First-principles data

polar o-HfO₂ with 6.25% of the cations replaced by Ce, epitaxially strained to the (111) plane of the polar phase at +2% biaxial strain, in its own lowest-energy orientation, single Hf₃₀Ce₂O₆₄ SQS
functional: r²SCAN+rVV10
effective coordination number of Ce: 6.6
mean interatomic distance from Ce to its bonded neighbors: 2.271 Å
effective coordination number of Hf: 6.7
mean interatomic distance from Hf to its bonded neighbors: 2.144 Å
effective coordination number of O: 3.4
mean interatomic distance from O to its bonded neighbors: 2.149 Å

polar o-ZrO₂ with 6.25% of the cations replaced by Ce, film orientation (111), +2% biaxial strain, Zr₃₀Ce₂O₆₄ simulation cell, one quasi-random structure
functional: r²SCAN+rVV10
effective coordination number of Ce: 6.6
mean interatomic distance from Ce to its bonded neighbors: 2.275 Å
effective coordination number of Zr: 6.6
mean interatomic distance from Zr to its bonded neighbors: 2.156 Å
effective coordination number of O: 3.3
mean interatomic distance from O to its bonded neighbors: 2.162 Å